Within DFT-LDA, the (100) surface of ferroelectric orthorhombic hafnia (7.9 Å thin film) is found to have an EA of 3.4 eV. Experiment gives HfO2 (phase not stated) an electron affinity of 2.5 eV.
The (010) surface of orthorhombic ordered Ga0.5Al0.5P (No. 26) (6.7 Å thin film) was studied in HSE06@PBE, where its EA equals 3.4 eV.
Within DFT (PBE), the (110) surface of sphalerite zinc telluride (6.6 Å thin film) is found to have an EA of 3.6 eV. Experiment gives ZnTe (F-43m) an electron affinity of 3.5 eV (approximate value).
The (100) surface of orthorhombic TaNbO5 (No. 31) (5.8 Å thin film) was studied in DFT (PBEsol), where its EA equals 3.9 eV.
A freestanding sheet of monoclinic HfS3 (hafnium trisulfide) (No. 11) (thickness 1 layer) was studied in DFT (PBEsol), where its EA equals 4.9 eV.
Within HSE06@PBE, a freestanding sheet of 2H-WSSe (thickness 1 layer) (remark: doubtful) is found to have an EA of 3.0 eV.
Within DFT (PBE), a sheet of WSeTe (P63mc) (3 layers) (remark: doubtful) is found to have an EA of 5.1 eV.
A freestanding sheet of PtSSe was studied in RPBE (remark: doubtful), where its EA equals 4.5 eV.
The (010) surface of orthorhombic magnesium silicon nitride (16.2 Å thin film) was studied in DFT (PBE), where its EA equals 2.5 eV.
The (110) surface of zinc-blende GaN (F-43m) (20.7 Å film) was studied in HSE06@PBE, where its EA equals 3.8 eV. Experiment gives GaN (P63mc) an electron affinity of 4.1 eV.
Within PBE+D3(BJ), a freestanding sheet of rhombohedral Sb2Te3 (antimony(III) telluride) (No. 166) (thickness 1 layer) is found to have an EA of 4.1 eV.
The (100) surface of tetragonal strontium magnesium tungstate (5.6 Å thin film) was studied in DFT-LDA, where its EA equals 2.3 eV.
Within DFT (PBEsol), the (11-20) surface of wurtzite aluminum antimonide (10.9 Å thin film) is found to have an EA of 3.9 eV. In the lab, AlSb (zincblende, F-43m) shows an electron affinity of 3.6 eV (300 K).
A freestanding sheet of ordered SnS1.5Se0.5 was studied in HSE06@PBE, where its EA equals 5.0 eV.
Within HSE06@PBE, the (11-20) surface of Mg2AsI (R3m) (4.5 Å film) is found to have an EA of 3.1 eV.
The (100) surface of Sc2O3 (C2/m) (16.9 Å film) was studied in HSE06 hybrid DFT, where its EA equals 2.0 eV.
The (100) surface of stishovite (SiO2) (P42/mnm) (10.5 Å film) was studied in DFT (PBEsol), where its EA equals 4.0 eV. Measurements on SiO2 (amorphous) find an electron affinity of 0.9 eV (298 K).
Within DFT (PBEsol), the (11-20) surface of trigonal ordered Mg0.5Zn0.5O (No. 156) (9.8 Å thin film) is found to have an EA of 3.7 eV.
The (11-20) surface of InGa2AsSb2 (P3m1) (6.6 Å film) was studied in DFT (PBE), where its EA equals 4.4 eV.
A freestanding sheet of brucite (MgH2O2) (layer count 3) was studied in PBE+D3(BJ), where its EA equals 1.0 eV.
Within rVV10, a freestanding sheet of orthorhombic SnMgO2 (No. 39) (layer count 2) is found to have an EA of 3.7 eV.
Within DFT (PBEsol), the (110) surface of HgTe (F-43m) (13.8 Å film) is found to have an EA of 4.5 eV. In the lab, HgTe (F-43m) shows an electron affinity of 5.5 eV.
Within r2SCAN meta-GGA, the (100) surface of tetragonal SrCaTi2O6 (No. 121) (8.1 Å thin film) is found to have an EA of 3.5 eV.
A sheet of Zn2PI was studied in DFT (PBE) (remark: doubtful), where its EA equals 2.9 eV.
The (11-20) surface of anti-CdCl2-type Cs2O (R-3m) (4.1 Å film) was studied in DFT (PBEsol), where its EA equals 1.2 eV. Experimentally, Cs2O (R-3m) has an electron affinity of 0.6 eV.
Within DFT-LDA, the (11-20) surface of rhombohedral CdHgSTe (No. 160) (8.7 Å thin film) is found to have an EA of 4.5 eV.
Within RPBE+D3, a freestanding sheet of rhombohedral Bi2Te2Se (No. 160) (layer count 2) (remark: doubtful) is found to have an EA of 4.2 eV.
Within PBE+D3(BJ), the (100) surface of orthorhombic ordered GaP0.5Sb0.5 (No. 31) (4.1 Å thin film) is found to have an EA of 3.7 eV.
The (11-20) surface of rhombohedral Al2O3 (aluminum oxide) (No. 160) (6.0 Å thin film) was studied in DFT-LDA, where its EA equals 3.0 eV. In the lab, Al2O3 (phase not stated) shows an electron affinity of 1.92 eV.
Within HSE03, a freestanding sheet of tetradymite-type Sb2SeTe2 (thickness 1 layer) is found to have an EA of 4.2 eV.
The (101) surface of tetragonal zirconium dioxide (8.8 Å thin film) was studied in r²SCAN+D3(BJ), where its EA equals 2.9 eV. Experiment gives ZrO2 (phase not stated) an electron affinity of 2.5 eV.
Within DFT (PBE), the (100) surface of orthorhombic In2NAs (No. 31) (5.8 Å thin film) is found to have an EA of 4.5 eV.